First-principles data

* fluorinated wurtzite ZnO(0001), with 5.6 bridging F per nm²: r2SCAN ΔSCF on r2SCAN+rVV10 geometries (remark: its lab check passed, but had no case like this; the slab has an unscreened polarization field; its calibration, in a metal, may not carry over) Zn 2p3/2 core ionization energy at an interior site around 5 Å deep (from the vacuum level, calibrated to one experimental peak) 1026.73 eV
* Si0.5Ge0.5(100)-(2×1), with one H on each dimer atom, surface Si atom (bonded to H and Si, and to 2 O of the adsorbate; 0.4 Å above the adsorbate-free surface's top heavy atom) beside reacted O3 (split into O (on Si) and O2 (on Ge and Si)), coverage 0.82 per nm²: HSE06 ΔSCF on r2SCAN+rVV10 geometries (remark: one random arrangement of the alloy; other products may be lower) Si 2p3/2 binding energy (referenced to the vacuum level of the adsorbate-free surface, calibrated to one measured line) 105.78 eV, silicon 2p3/2 core-electron binding energy shift (ΔCEBE) from the same level in the substrate 1.78 eV
* hydroxylated α-cristobalite SiO₂(101) (4.9 OH/nm², single silanols), etch step (*NH)2(*O)SiF + H2O(g) → (*NH)2SiF(OH) + *OH (H2O breaking the Si-O back bond; NH in place of two of the site's O neighbours), simulation cell of 1.63 nm²: transition-state theory on r2SCAN+rVV10 (remark: this method missed its lab check on barriers) base-10 logarithm of the reaction rate in s⁻¹ per unoccupied site, starting from the gaseous reactant at 1 Torr and 250 °C -9.8, base-10 logarithm of the reaction rate in s⁻¹ per unoccupied site, starting from the gaseous reactant at 1 Torr and 600 °C -5.1, log10 k (k in s⁻¹, reaction from the adsorbed state, 25 °C) -19.0, log10 k (k in s⁻¹, reaction from the adsorbed state, 250 °C) -5.7, log10 k (k in s⁻¹, reaction from the adsorbed state, 600 °C) 1.3
* Cl atom elimination from AsCl₃ upon gas-phase electron capture to leave the AsCl₂⁻ anion: CCSD(T)//ωB97X-D3(BJ) (remark: not checked against measurements; a ground state's spin is unsure) thermochemical threshold at 0 K 1.33 eV
* amorphous In-Zn-O with In:Zn = 1:3, O atom (bonded to 1 In and 3 Zn at 1.97 to 2.22 Å), no defects, quench #4: r2SCAN with semicore states (remark: such values missed their lab check; a learned potential made the glass) ¹⁷O NMR quadrupolar coupling parameter C_Q -2.38 MHz
* polar o-ZrO₂ with 6.25% of the cations replaced by Si, one Zr₃₀Si₂O₆₄ quasi-random supercell as a single-domain (001) film, equibiaxial strain of -2%, Voigt axes set with 1 on the long axis and 3 on the polarization vector counted from the fluorite structure: r2SCAN+rVV10 clamped-ion elastic stiffness constant c33 470 GPa
* bare Mo(110), MoO2Cl2 adsorbed on a full inhibitor layer of methanesulfonic acid (bound by MeSO3H → CH3SO3* + ½ H2; 5.9 per nm²), less one molecule per cell,, 1.54 nm² cell: transition-state theory on r2SCAN+rVV10 (remark: not checked against measurements; the reference layer relaxed to a lower form; with estimated vibrations) Arrhenius activation energy for molecular desorption (400 °C) 1.23 eV, log10(ν_des / s⁻¹) for desorption of the intact molecule at 400 °C 18.2, log10[k_des,mol (s⁻¹)] at 250 °C 6.3, log10[k_des,mol (s⁻¹)] at 400 °C 9.0, log10[k_des,mol (s⁻¹)] at 550 °C 10.6
* Ir single atom + V_S(top) + V_S(bottom), nearest pair, in free-standing 1T-PtS₂ monolayer: r2SCAN+rVV10 (remark: this method missed its lab check; the empty opening is metastable; a lower state that displaces an atom of the sheet isn't counted) E_bind at the most favourable binding site, free-atom reference, positive when bound 5.59 eV, formation energy at the most stable site, referenced to bulk Ir 2.00 eV, energy of the lowest-energy site referenced to the adatom on the pristine sheet -2.03 eV
* gas-phase dissociative ionization e⁻ + TiF2(NMe2) → TiF2⁺ + NMe2 + 2 e⁻: CCSD(T)//ωB97X-D3(BJ) (remark: not checked against measurements) thermochemical threshold at 0 K 11.79 eV
* TiO₂ in the rutile structure with Dy on 2 of the Ti sites and 1 O site left vacant in 16 formula units, lowest-energy config. found, stress = 0, SG P1, ideal rutile axes, a ≤ b: DFT-LDA (remark: the same calculation in r2SCAN+rVV10 missed its lab check; the rutile cell is partly reconstructed; the rutile cell can't hold a distortion that may lower it; the cell is polar, so this may be a frozen ferroelectric's response; undoped rutile TiO2 comes out much too soft) soft TO mode frequency for E ∥ a 53 cm⁻¹, b-axis soft-mode frequency 246 cm⁻¹, soft-mode frequency along the c axis 53 cm⁻¹, relative weight of the soft mode in the phonon part of the permittivity (E ∥ a) 0.13, fractional soft-mode contribution to ε_ion along b 0.12, soft-mode share of the c-axis lattice permittivity 0.56
* melt-quenched amorphous InGaZnO₄ (quench rate 270 K/ps), In atom (with a share of the trapped electrons; neighbours O at 2.09, 2.22, 2.27, 2.39 and 2.43 Å; nearest metal In at 2.84 Å; 3.17 Å from the defect) at interstitial H (charge -1; as a hydroxyl; nearest metals Ga at 2.3 Å, Ga at 2.3 Å, Zn at 2.4 Å, Zn at 2.5 Å and In at 3.2 Å): HSE06 ΔSCF on r2SCAN geometries (remark: not checked against measurements; a learned potential made the glass; metals trap two of the electrons, and in HSE06 such forms are almost never as stable as charge +1; includes a lasting rearrangement of the glass; without the cell's charged background, about 0.2 eV higher per unit of positive charge) XPS chemical shift ΔEb of the In 3d level relative to its mean in the defect-free film -0.31 eV
* amorphous Al2O3 with 7.2 OH per nm², reaction [C4H4N]* + MoO2Cl2 → Cl* + [C4H4N]MoO2Cl at a full inhibitor layer of pyrrole (bound by pyrrole + OH* → C4H4N* + H2O; 2.7 per nm²), 1.11 nm² cell: r2SCAN+rVV10 (remark: not checked against measurements; one patch of a glass that a learned potential made; the slab has a lower form) apparent activation energy relative to the separated reactants 0.19 eV, reaction barrier from the adsorbed state 1.25 eV, ΔEr for non-interacting reactants going to non-interacting products 0.30 eV
* the reaction TiHBr3* → TiBr3* + H* on Al-terminated Al3Ti(110): rev-vdW-DF2 titanium-hydrogen distance in the activated complex (bond being broken) 2.89 angstrom, rigid-slab imaginary frequency at the first-order saddle point, given as a positive number 545 cm⁻¹, net Bader charge on the adsorbate in the activated complex -1.69 e, ZPE correction to Ea,fwd -0.09 eV
* TiN, Zn_Ti: DFT (PBEsol) (remark: not checked against measurements) trace of the relaxation volume tensor 1.0 Å^3, biaxial strain coefficient of the formation energy, (001) plane, tensile strain positive -29 meV/%, strain coefficient of the formation energy for uniaxial stress along [100], tension positive -12 meV/%
* amorphous In-Zn-O with In:Zn = 1:5, O atom (bonded to 4 Zn; 2.70 Å from the defect) at interstitial H (charge +1; as a hydroxyl; nearest metals Zn at 2.4 Å, Zn at 2.5 Å, Zn at 2.6 Å, Zn at 2.6 Å and Zn at 2.7 Å): r2SCAN meta-GGA (remark: such values missed their lab check; a learned potential made the glass; includes a lasting rearrangement of the glass) ¹⁷O NMR quadrupolar coupling parameter C_Q -1.33 MHz, asymmetry ηQ of the quadrupole coupling tensor 0.33
* hydrogenated a-SiCN containing 39 atom % H (Si₃₆N₂₂C₂₈H₅₄ supercell), one CH4 molecule, transition-state geometry, bottleneck of one supercell, Si12C5N7 ring, centered 1.4 Å from the nearest atom of the pristine host, shortest guest–host distance 1.85 Å for H···H: r2SCAN+rVV10 (remark: the glass is a bond-switching model) overall charge on the molecule by Bader partitioning -0.02 e, greatest distance between bonded atoms of the molecule 1.092 angstrom, maximum displacement d_max of any glass atom 1.24 angstrom, ΔE_strain of the amorphous host 0.94 eV
* polar orthorhombic (Pca21) ZrO2 with Mg on 3.12% of the cation sites and compensating vacancies on 1.56% of the O sites, (001) film at -1% biaxial strain, one quasi-random Zr31MgO63 cell, uniform polarization reversal with oxygen crossing the cation planes, through Pbcm: DFT (PBEsol) (remark: not checked against measurements) transition-state energy for polarization switching, relative to the initial polar state 128.7 meV per formula unit, energy difference between the reversed and initial states at fixed dopant positions 0.0 meV per formula unit, spontaneous polarization Ps (half the switched charge along c) 64.7 μC cm⁻²
* free pair of neutral carbon and niobium atoms, lowest state found, referenced to the free atoms: scalar-relativistic LDA (remark: not checked against measurements) interaction energy ΔE_int at 0.125 Å 11337.0 eV, interaction energy ΔE_int at 0.15 Å 8182.9 eV, interaction energy ΔE_int at 0.2 Å 4785.5 eV, interaction energy ΔE_int at 0.25 Å 3093.6 eV, interaction energy ΔE_int at 0.3 Å 2058.7 eV, interaction energy ΔE_int at 0.35 Å 1404.7 eV
* gas-phase reaction [InH2Cl]2 → 2 InH2Cl: a collision-limit estimate on ωB97M(2)//PBE0-D3(BJ) (remark: not checked against measurements) upper limit of log10 k∞ (k∞ in s⁻¹) at 200 °C 3.3, upper limit of log10 k∞ (k∞ in s⁻¹) at 300 °C 5.8, upper limit of log10 k∞ (k∞ in s⁻¹) at 400 °C 7.6
* H-saturated Si(100)-(2×1) dimer surface, one H per dimer atom, reaction Si-H* + ZrCp(NMe2)3 → Si-Zr(C5H5)(NMe2)2* + HNMe2 (ligand exchange on a hydrogen-ended surface), A = 1.18 nm² per surface cell: transition-state theory on HSE06-D3(BJ)//r2SCAN+rVV10 (remark: not checked against measurements; a lower path may exist) log10 of the surface reaction rate constant in s⁻¹, starting from the adsorbed state, at 100 °C 5.7, log10 of the surface reaction rate constant in s⁻¹, starting from the adsorbed state, at 200 °C 7.1, log10 of the surface reaction rate constant in s⁻¹, starting from the adsorbed state, at 300 °C 8.0, log10 of the surface reaction rate constant in s⁻¹, starting from the adsorbed state, at 400 °C 8.7
* the gas-phase reaction Hf(CH3O)3Cp + Si(OH)(NH2)3 → Hf(OSi(NH2)3)(CH3O)3 + CpH, second reactant: a molecular model of a silanol on nitride; surface modeled: silicon nitride: PW6B95-D3(BJ)//ωB97X-D3(BJ) (remark: not checked against measurements; the new group bends back onto the metal, which a surface may not allow) ΔrH(298 K) -14.5 kJ mol⁻¹
* aqueous-phase rupture of the Ga–N linkage in Ga(OH)₂(H₂O)-NHGa(OH)₂(H₂O), a cluster mimicking GaN, by a pair of HF molecules, extra explicit H2O: 3, etchant: 1 mol/L, preassociated, pathway: metal binds incoming ligand first: ωB97M-V/SMD//B3LYP-D4 (remark: this method missed its lab check; includes the metal's uptake of water; the metal may hold too few waters; forms with a further bridge, which can be much lower, were left out) Gibbs free energy of the reactant complex relative to the separated reactants at 25 °C -23.6 kJ mol⁻¹, G_rel of the Ga–F bond-forming, H-transfer transition state TS1 (25 °C, zero at separated reactants) -9.9 kJ mol⁻¹, Gibbs energy change at 25 °C from the separated reactants to the first intermediate (bond uncleaved, metal bearing a new group other than water) -35.6 kJ mol⁻¹, ΔG_TS2 relative to the free reactants (Ga-F bond forming, T = 25 °C) -10.2 kJ mol⁻¹, relative Gibbs energy ΔG of INT2 (bond uncleaved, incoming non-water group bound to the metal, 25 °C, separated reactants as zero) -65.8 kJ mol⁻¹, Gibbs energy ΔG of the post-reactive complex relative to the reactants at infinite separation (25 °C) -71.8 kJ mol⁻¹
* dissociative (e,2e) reaction of gas-phase AsCl₂ leading to neutral AsCl and the Cl⁺ ion: PBE0-D3(BJ)//ωB97X-D3(BJ) (remark: not checked against measurements) thermochemical threshold at 0 K 16.18 eV
* gas-phase dissociative ionization e⁻ + BH2(vinyl) → BH2⁺ + C2H3 + 2 e⁻: B2GP-PLYP-D3(BJ)//ωB97X-D3(BJ) (remark: not checked against measurements) thermochemical threshold at 0 K 13.17 eV
* the aqueous oxidation of the Si-H bond of SiH(SiH3)2-H (a cluster model of silicon) by H2O2 with HF, 3 further explicit waters, etchant at 1 mol/L, its parts already together, one-step oxidation: r2SCAN-D4/SMD//B3LYP-D4 (remark: this method missed its lab check; the change with temperature is unreliable; B3LYP-D4 and ωB97M-V disagree, so the saddle may be misplaced) log10 of the reaction rate per bond in 1/s from the Eyring equation at 80 °C with the preassociated etchant complex at 1 M -2.9
* gaseous LaF2, name: lanthanum difluoride: CCSD(T)//ωB97X-D3(BJ) vertical IP 5.80 eV, adiabatic ionisation potential (AIP) 5.63 eV
* otherwise Cl-covered Ge(001)-2×1, reaction SiH4(g) → SiH3* + H* (dissociative adsorption) at the two atoms of one dimer (bare Ge and bare Ge), 2.56 nm² cell: rev-vdW-DF2//r2SCAN+rVV10 (remark: r2SCAN+rVV10 missed its lab check on barriers; the adsorbed state is at another site) energy barrier measured from the adsorbed state 0.85 eV, energetic span δE, max(Ej − Ei) with state j after state i 0.85 eV
* InGaZnO₄ (R3m) containing 3.1×10²¹ cm⁻³ of Sb_Zn defects (25% of Zn sites), crystalline, Ga and Zn in distinct layers, ordered neutral dopants, lattice constants fixed at pristine r2SCAN values, dopant site symmetry m, SOC neglected: TASK on r2SCAN geometries (remark: not checked against measurements; its carriers are neither clearly free nor bound; the valence band edge is ill-defined) calculated mean energy of the Sb s level in the gap (above the valence band edge) 1.31 eV, calculated bottom of the Sb s level in the gap (above the valence band edge) 0.650 eV, calculated top of the Sb s level in the gap (above the valence band edge) 1.58 eV, filling of the Sb s level in the gap 100 %, share on Sb of the Sb s level in the gap 31 %
* hydroxylated MgO(111), with 13.1 bridging OH per nm², band of the symmetric Hf-Cl stretch of Cl bonded to Hf (mixed with the motion of the slab's own bonds; one mode per cell) at the reacting site after the step O-H* + HfCl4 → O-HfCl3* + HCl, 0.9 nm² cell: DFT (PBEsol) (remark: such values missed their lab check in r2SCAN+rVV10; the product may have lower forms; less sure, as it couples to atoms that were held) harmonic vibrational frequency 313 cm⁻¹
* bare Ru(0001) versus β-Si3N4(0001) with 6.0 OH and 6.0 NH per nm², initial uptake of bis(ethylcyclopentadienyl)ruthenium after the inhibitor aniline (100 Pa; a layer with a one-molecule gap in each cell wherever it stays), precursor at 10 Pa: transition-state theory on rev-vdW-DF2//r2SCAN+rVV10 (no better than guessing on published processes) (remark: this method missed its lab check on sticking probabilities; first steps on ideal surfaces, not a film's selectivity; the slab has a lower form; this approach missed its lab check on selectivity; uptake on Ru(0001) may be too high) log10 of the uptake rate on Ru(0001) over that on hydroxylated Si₃N₄ at 150 °C 22.0, log10 of the uptake rate on Ru(0001) over that on hydroxylated Si₃N₄ at 250 °C 17.6, log10 of the uptake rate on Ru(0001) over that on hydroxylated Si₃N₄ at 350 °C 14.6
* gaseous RuBr⁺, quintet, cation of: ruthenium monobromide: ωB97X-D3(BJ) distance between the ruthenium and bromine atoms 2.267 angstrom
* free-standing (110) slab of monoclinic (P21/c) Hf₀.₅Zr₀.₅O₂ with 5 cation layers, alternating Hf and Zr planes, bare surfaces: r2SCAN+rVV10 (remark: not checked against measurements) in-plane surface stress τ in the direction of the 5.27 Å cell vector (positive in tension) -0.41 N/m, surface stress component perpendicular to the 5.27 Å axis (positive in tension) 4.15 N/m, absolute shear surface stress along the 5.27 Å lattice vector 0.19 N/m